formula	symmetry	system	method	remark	formation energy [eV]
orthorhombic MgZn6O7 (magnesium zinc oxide)	Imm2	neutral oxygen vacancy (site 1 of 4), vs. pure elements, 28 atoms/cell	LDA	doubtful: it includes the strain energy of another functional's geometry	5.1
monoclinic Zr8N7 (zirconium nitride)	C2/m	neutral nitrogen self-interstitial, supercell of 30 atoms, under zirconium-rich conditions	r²SCAN+SOC	doubtful: it includes the strain energy of another functional's geometry	0.6
Cd2Zn5S7	R3m	neutral Cd vacancy (site 1 of 2), 42-atom cell, from the pure elements	r²SCAN+D4	doubtful: it includes the strain energy of another functional's geometry	4.1
orthorhombic Pb5Sn2Se7 (lead tin selenide)	Immm	neutral selenium vacancy (site 3 of 4), vs. pure elements, 28 atoms/cell	r²SCAN+rVV10	doubtful: it includes the strain energy of another functional's geometry	2.6
PdMoP2	P63/mmc	neutral Pd-on-Mo antisite, 32-atom cell, from the pure elements	MS0	doubtful: it includes the strain energy of another functional's geometry	2.0
monoclinic Tl3In2I5 (thallium indium iodide)	C2/m	neutral antisite indium on the thallium sublattice (site 2 of 2), vs. pure elements, 30 atoms/cell	SOGGA	doubtful: it includes the strain energy of another functional's geometry	0.5
orthorhombic Ti-Ta-Nb compound Ti5Ta2Nb	Fmm2	neutral titanium vacancy (site 1 of 3), vs. pure elements, 32 atoms/cell	MS-PBEl	doubtful: it includes the strain energy of another functional's geometry	2.3
tetragonal RbLi2SbSe4	I-42m	neutral antimony vacancy, vs. pure elements, 64 atoms/cell	HSE06	doubtful: it includes the strain energy of another functional's geometry	3.0
Y8C3N	R-3m	neutral N-on-C antisite, 24-atom cell, from the pure elements	HSE06	doubtful: it includes the strain energy of another functional's geometry	-2.2
UNi2Al3	Cmmm	neutral Al vacancy (site 1 of 2), 36-atom cell, from the pure elements	PBEsol	-	2.1
Nb4ZnC2P	P-6m2	neutral Nb-on-Zn antisite, 32-atom cell, from the pure elements	MS-B86bl	doubtful: it includes the strain energy of another functional's geometry	1.1
TiAl3N4	I4/mmm	neutral Al-on-Ti antisite, 40-atom cell, from the pure elements	r2SCAN	-	-0.1